DFT results

cubic CaVF6 (#225), element: K / the filling of voids (a learned potential's choice of filling) / potassium uptake in atoms per formula unit 1